Within r²SCAN+D4, SrMgC4 (C2/m) is found to have a mh* (harmonic average over directions) of 1.979 m0.